Calculated properties

## Cu5CdSi8O20(OH)4 (P-1), scheme: MBD-FI, parts: layers
HSE06+MBD-FI (on r2SCAN+U+rVV10's structures) results
E$_{exf}$ (HSE06+MBD-FI): 9.9 meV Å⁻²

## Ga2TeSe (R3m), scheme: MBD-FI, parts: layers
HSE06+MBD-FI (on r2SCAN+D3's structures) results
E$_{exf}$ (HSE06+MBD-FI): 13.3 meV Å⁻²